formula	case	functional	remark	result
bare TaN(100) (cubic, distorted)	reaction SiMe2(NMe2)2 → C6H17N2Si* + H* (by C-H scission, with the H going to the surface's N; SiMe2(NMe2)2 = bis(dimethylamino)dimethylsilane), slab cell with a surface area of 1.54 nm²	rev-vdW-DF2//r2SCAN+rVV10	not checked against measurements; a structure isn't fully relaxed; its electronic state is in doubt; the ideal slab's distortion is peculiar to this cell	final-state energy with products adsorbed, relative to reactants at infinite separation -1.68 eV
bare W(110)	reaction Al(iBu)3 → Al(iBu)2* + iBu* (Al(iBu)3 = triisobutylaluminium) at a full inhibitor layer of aniline (bound by aniline → C6H6N* + ½ H2; 2.7 per nm²), less one molecule per cell,, 1.48 nm² cell	rev-vdW-DF2//r2SCAN+rVV10	not checked against measurements; from a constrained structure, not a true saddle	TS energy relative to separated reactants -0.85 eV; transition-state energy relative to the adsorbed state 0.71 eV; TS energy on the inhibited surface relative to that on the uninhibited surface, each at its best site 1.74 eV
clean NiAl(110)	reaction [C4H9S]* + MoCl5 → Cl* + [C4H9S]MoCl4 at a full inhibitor layer of butanethiol (bound by BuSH → C4H9S* + ½ H2; 6.5 per nm²), 10 Pa gas pressure, 0.92 nm² cell	transition-state theory on rev-vdW-DF2//r2SCAN+rVV10	not checked against measurements; an inhibitor lifts off the surface, over an unknown barrier; from a constrained structure, not a true saddle; includes a rearrangement of the surface; the adsorbed precursor is ionized, so this holds only at about one per cell; the top is only an upper limit; the top may be a constrained point on the way into the layer; with estimated vibrations	Arrhenius activation energy of the surface reaction starting from the adsorbed state at 400 °C 2.36 eV; log10(k/s⁻¹) from the adsorbed state at 400 °C -5.0
amorphous MoO3 with 4.1 OH per nm² (a model of molybdenum's native oxide)	reaction C2H5O* + H2O → EtOH + OH* at a full inhibitor layer of ethanol (bound by EtOH + OH* → C2H5O* + H2O; 3.4 per nm²), 1.46 nm² cell, gas at 10 Pa	transition-state theory on rev-vdW-DF2//r2SCAN+rVV10	r2SCAN+rVV10 missed its lab check on layers' densities and losses; one patch of a glass that a learned potential made; the loss may only thin the layer	log10 of net reaction events per site per second at 150 °C, disregarding competing reactions -3.4; log10 of net reaction events per site per second at 250 °C, disregarding competing reactions -2.7; log10 of net reaction events per site per second at 350 °C, disregarding competing reactions -2.2; log10 of net reaction events per site per second at 450 °C, disregarding competing reactions -1.8
amorphous SiO2 with 4.1 OH per nm²	reaction [C4H10O3P]* + Mo(PhEt)2 → [C4H10O3P]Mo(PhEt)* + PhEt (Mo(PhEt)2 = bis(ethylbenzene)molybdenum) at a full inhibitor layer of butylphosphonic acid (bound by BuPO3H2 + OH* → PC4H10O3* + H2O; 3.4 per nm²), less one molecule per cell,, 1.45 nm² cell, gas at 10 Pa	transition-state theory on HSE06-D3(BJ)//r2SCAN+rVV10	not checked against measurements; no saddle was found; one patch of a glass that a learned potential made; the products lie above the transition state; the slab has a lower form; with estimated vibrations	log10 of the reactive sticking coefficient at 250 °C -24.1
bare Ru(0001) surface	reaction Hf(MeCp)2Me2 → C14H19Hf* + H* (by C-H scission; Hf(MeCp)2Me2 = dimethylbis(methylcyclopentadienyl)hafnium), slab cell with a surface area of 1.57 nm²	r2SCAN+rVV10	this method missed its lab check on barriers; a higher saddle may lie on the way; a lower path may exist	TS energy relative to separated reactants -2.72 eV
bare Mo(110) versus chlorinated monoclinic HfO2(-111), with 2.3 terminal Cl and 6.9 bridging Cl per nm²	initial uptake of MoO2Cl2 with no inhibitor, precursor partial pressure 10 Pa	transition-state theory on r2SCAN+rVV10 (no better than guessing on published processes)	this method missed its lab check on sticking probabilities; first steps on ideal surfaces, not a film's selectivity; the limits are for a further step that takes 1 s or no time; this approach missed its lab check on selectivity; uptake on Mo(110) may be too high	lower limit of log10 of the uptake rate on Mo(110) over that on chlorinated HfO2 (250 °C) 7.5; lower limit of log10 of the uptake rate on Mo(110) over that on chlorinated HfO2 (400 °C) 6.9; lower limit of log10 of the uptake rate on Mo(110) over that on chlorinated HfO2 (550 °C) 6.5; upper limit of log10 of the uptake rate on Mo(110) over that on chlorinated HfO2 (250 °C) 14.1; upper limit of log10 of the uptake rate on Mo(110) over that on chlorinated HfO2 (400 °C) 14.8; upper limit of log10 of the uptake rate on Mo(110) over that on chlorinated HfO2 (550 °C) 15.2
amorphous Si₂N₂O functionalized with NH₂ at 1.7/nm², OH at 3.4/nm² and NH at 3.4/nm²	reaction O-H* + Ru(PhEt)(Et-chd) → O-Ru(Et-chd)(PhEt·H)* (Ru(PhEt)(Et-chd) = (1-ethyl-1,4-cyclohexadiene)(ethylbenzene)ruthenium), slab cell with a surface area of 1.18 nm²	optB88-vdW//r2SCAN+rVV10	r2SCAN+rVV10 missed its lab check on barriers; a higher saddle may lie on the way; a lower path may exist; an unconfirmed saddle; crowded by its periodic images; its edge-sharing tetrahedra may be unusually reactive; one patch of a glass that a learned potential made; the slab has a lower form	transition-state energy relative to the adsorbed state 1.45 eV; TS energy relative to separated reactants 0.27 eV
bare Mo(110)	MoCl5 adsorbed on a full inhibitor layer of hexanethiol (bound by HexSH → C6H13S* + ½ H2; 5.9 per nm²), 1.54 nm² cell	transition-state theory on r2SCAN+rVV10	not checked against measurements; each molecule is taken to wait as the bound ion; the adsorbed precursor is ionized, so this holds only at about one per cell; with estimated vibrations	activation energy of non-dissociative desorption at 400 °C (Arrhenius) 1.32 eV; log10 A (s⁻¹), molecular desorption, 400 °C 16.8; base-10 logarithm of the rate constant for desorption of the intact molecule in s⁻¹ at 250 °C 4.1; base-10 logarithm of the rate constant for desorption of the intact molecule in s⁻¹ at 400 °C 7.0; base-10 logarithm of the rate constant for desorption of the intact molecule in s⁻¹ at 550 °C 8.8
wurtzite CoO(0001) with 5.7 bridging OH per nm² (a model of cobalt's native oxide)	reaction Ru(acac)2(CO)2 → RuC12H14O6* (in which the surface's O-H bond parts; Ru(acac)2(CO)2 = bis(acetylacetonato)dicarbonylruthenium), 1.40 nm² cell	r2SCAN+rVV10	-	Bader charge on the reacting O atom in the transition state -1.14 e; Bader charge on the reacting H atom in the transition state 0.59 e; Bader charge on the reacting C atom in the transition state 1.04 e
bare Cu(111) surface	reaction Ru(EtCp)2 → C14H17Ru* + H* (by C-H scission; Ru(EtCp)2 = bis(ethylcyclopentadienyl)ruthenium) at a full inhibitor layer of octylphosphonic acid (bound by OctPO3H2 → PC8H18O3* + ½ H2; 5.4 per nm²), slab cell with a surface area of 1.48 nm²	r2SCAN+rVV10	not checked against measurements; a surface atom is drawn up, over an unknown barrier; from a constrained structure, not a true saddle; the inhibitors move aside, over an unknown barrier	TS energy relative to separated reactants 6.40 eV; transition-state energy relative to the adsorbed state 6.89 eV; TS energy on the inhibited surface relative to that on the uninhibited surface, each at its best site 6.44 eV
a-HfO₂ with an OH site density of 6.7 sites/nm²	reaction O-H* + Hf(NEtMe)4 → O-Hf(NEtMe)3* + HNEtMe (Hf(NEtMe)4 = tetrakis(ethylmethylamido)hafnium) at a full inhibitor layer of ethanol (bound by EtOH + OH* → C2H5O* + H2O; 5.9 per nm²), slab cell with a surface area of 1.19 nm²	r2SCAN+rVV10	not checked against measurements; a lower path may exist; from a constrained structure, not a true saddle; one patch of a glass that a learned potential made	TS energy relative to separated reactants 4.27 eV; TS energy on the inhibited surface relative to that on the uninhibited surface, each at its best site 6.43 eV